{"compound": "gaseous TeOF⁻", "system": "anion of: fluorooxotellurium", "method": "ωB97M-V//ωB97X-D3(BJ)", "ground-state spin multiplicity (2S + 1)": 1}
{"compound": "bare RuAl(110)", "system": "surface Ru atom (bonded to 6 Al and 4 Ru, and to Cl of the adsorbate; 0.1 Å above the adsorbate-free surface's top heavy atom; one of 3 alike) beside intact adsorbed MoOCl4, coverage 1.00 per nm²", "method": "RPBE ΔSCF on r²SCAN+rVV10 geometries", "remark": "its lab check passed, but had no case like this; at best metastable, as a reacted form is lower", "ΔE_B(Ru 3d5/2) relative to the substrate line [eV]": 0.06}
{"compound": "wurtzite GaN with Ca on 25% of the cation sites and Ti on 25% of the cation sites", "system": "stress-free, one quasi-random Ga24Ca12Ti12N48 cell, single domain", "method": "hybrid DFT (HSE06)", "remark": "the same calculation in r2SCAN+rVV10 missed its lab check", "d33 [pm/V]": 12.5, "d31 [pm/V]": -5.0, "d15 [pm/V]": -3.4, "effective thin-film piezoelectric constant d33,f, clamped in plane, along c [pm/V]": 7.00}
{"compound": "amorphous InGaZnO4 (cooled at 270 K/ps)", "system": "O atom (bonded to 1 In and 2 Ga; 2.56 Å from the defect) at an O vacancy holding two H (charge 0; as two H on metals; the missing O was bonded to 1 In, 1 Ga and 2 Zn; nearest metals Ga at 1.8 Å, Zn at 2.0 Å, In at 2.2 Å, Zn at 2.3 Å and In at 3.6 Å)", "method": "HSE06 on r²SCAN geometries", "remark": "such values missed their lab check; a learned potential made the glass", "¹⁷O quadrupole coupling constant (C_Q) [MHz]": 5.36}
{"compound": "gas-phase ligand exchange Ru(CH3)Cp(CO)2 + Si2H6 → RuHCp(CO)2 + CH3SiH2SiH3", "method": "PW6B95-D3(BJ)//ωB97X-D3(BJ)", "remark": "not checked against measurements", "298 K reaction enthalpy [kJ mol⁻¹]": -65.7}
{"compound": "AlMe3 adsorbed on GaN(0001), with OH on three in four of the top Ga atoms and H2O on the rest", "system": "coverage 0.95 per nm², intact", "method": "RPA@PBEsol//r²SCAN+rVV10", "remark": "not checked against measurements; the slab has an unscreened polarization field; counts from the monomer, though the vapour can be largely dimers; the surface is metastable, as it has a lower form; at best metastable, as a reacted form is lower in r2SCAN+rVV10", "adsorption energy, defined as E(adsorbate/surface) − E(surface) − E(free adsorbate) [eV]": -1.04}
{"compound": "B-ditantalum pentoxide", "system": "interstitial Fe atom (Fe_i)", "method": "DD-RSH-CAM", "distance between Fe and its nearest neighbor O in the +6 charge state [angstrom]": 1.90, "distance between Fe and its nearest neighbor O in the +3 charge state [angstrom]": 1.91, "distance between Fe and its nearest neighbor O in the +2 charge state [angstrom]": 1.96, "distance between Fe and its nearest neighbor O in the +1 charge state [angstrom]": 1.94, "distance between Fe and its nearest neighbor O in the 0 charge state [angstrom]": 1.95}
{"compound": "gaseous CoI(CO)3⁺", "system": "doublet, cation of: tricarbonyliodocobalt", "method": "ωB97X-D3(BJ)", "remark": "a ground state's spin is unsure", "Hirshfeld partial charge on cobalt [e]": 0.25, "Hirshfeld partial charge on iodine [e]": 0.08, "lowest net charge of one carbonyl ligand from Hirshfeld population analysis [e]": 0.21, "most positive Hirshfeld fragment charge of any coordinated CO [e]": 0.25, "Co Hirshfeld spin population": 1.12, "I Hirshfeld spin population": -0.10}